* orthorhombic GaNi<sub>8</sub>Ge<sub>2</sub> (Immm): r2SCAN shear modulus of elasticity 73.2 GPa, Young's modulus 195 GPa, lateral contraction ratio ν 0.33, density 8.93 g cm⁻³, bulk modulus under hydrostatic loading 189 GPa, universal anisotropy 0.96